{"compound": "Zn₄Th (100) surface", "space_group": "I4/mmm", "system": "thickness t = 4.2 Å", "method": "optPBE-vdW", "remark": "doubtful", "density of states within about 0.2 eV of the Fermi level [states/eV per atom]": 0.697}
{"compound": "Cu₄Y", "space_group": "I4/mmm", "system": "Lu(Y) center, doped with 25% lutetium", "method": "r²SCAN", "lattice constant a [Å]": 5.807, "lattice constant c [Å]": 4.469, "mean distance from the doped site to its 16 nearest neighbours [Å]": 2.960, "change in volume per atom [%]": -0.975}
{"compound": "Rb4KI5", "space_group": "Immm", "system": "neutral I vacancy (site 3 of 3), 30-atom cell", "method": "GGA-PBEsol", "net spin moment of the cell [μB]": 0.951, "largest spin moment on one atom [μB]": 0.025}
{"compound": "Ga₅RhIrBa", "space_group": "C2/m", "method": "PBEsol+DMFT", "largest lasting moment of a d shell in the paramagnet [μB]": 0.024, "largest instantaneous moment of a d shell [μB]": 1.136, "mass enhancement of the quasiparticles": 1.017}
{"compound": "ScInN2", "space_group": "Pmc21", "system": "(010) surface, 12.2 Å film", "method": "r²SCAN", "surface energy [J/m²]": 1.44}
{"compound": "In₂ScS₄", "space_group": "Imma", "system": "neutral Scᵢ center, 28-atom supercell, referenced to the pure elements", "method": "r²SCAN", "defect formation energy [eV]": -2.51}
{"compound": "ordered Si₀.₅Ge₀.₅ (110) surface", "space_group": "Fmmm", "system": "12.7 Å film with H-terminated surfaces", "method": "HSE", "calculated band gap [eV]": 1.18, "experiment": "Si0.5Ge0.5 (alloy, amorphous): optical gap 1.45 eV (film, hydrogenated a-Si,Ge:H, about 50 at.% Ge, glow discharge, Tauc plot)"}
{"compound": "IrBaGe", "space_group": "P2₁3", "method": "PET-MAD-S 1.6 (machine-learned potential)", "remark": "without LO-TO splitting", "top optical phonon [cm⁻¹]": 240}
{"compound": "Ta4Nb2Si2C7P", "space_group": "Cm", "system": "middle pair", "method": "GGA-PBEsol", "remark": "doubtful: the cells may differ in a second way, such as a distortion that only some of them made, so their differences needn't come from the stated change", "interaction energy of the pair (negative for attraction) [eV]": -2.583}
{"compound": "ZnCd₆S₇", "space_group": "F222", "method": "HSE", "calculated widest gap near the Fermi level [eV]": 2.191, "calculated gap between filled and empty levels [eV]": 2.191}
{"compound": "InZr₄C₂Se", "space_group": "P6̄m2", "method": "HSEsol", "density of states within about 0.4 eV of the Fermi level [states/eV per atom]": 0.188}
{"compound": "PdCo₄", "space_group": "P3̄m1", "method": "GGA-PBEsol", "density of states within about 0.2 eV of the Fermi level [states/eV per atom]": 0.838, "spin polarisation near the Fermi level [%]": -59.86, "shear modulus (Hill average) [GPa]": 105.2, "Young's modulus (Hill average) [GPa]": 274.0, "elastic constant C11 [GPa]": 394.3, "elastic constant C12 [GPa]": 172.0}
{"compound": "Ba₄As", "space_group": "R3̄m", "system": "Sr(Ba) center (12-fold site), sublattice concentration 1/28", "method": "r²SCAN", "lattice constant a [Å]": 9.282, "lattice constant c [Å]": 11.35, "mean distance from the doped site to its 12 nearest neighbours [Å]": 4.599, "change in volume per atom [%]": -0.215}
{"compound": "Sn₂NiAuPd (112̄0) surface", "space_group": "P3m1", "system": "thickness t = 6.6 Å", "method": "DFT-LDA", "remark": "doubtful: it includes the strain energy of another functional's geometry", "surface energy [J/m²]": 1.24}
{"compound": "PdPt₄FeP", "space_group": "P4/mmm", "system": "neutral Vac(Pd) center, 28-atom supercell", "method": "PBEsol+DMFT", "remark": "not the ground state", "largest lasting moment of a d shell in the paramagnet [μB]": 3.084, "largest instantaneous moment of a d shell [μB]": 3.184}
{"compound": "delafossite CuInO2", "space_group": "R-3m", "system": "Na substituting for Cu, 1 in 13", "method": "r²SCAN", "substitution energy [eV]": -1.45}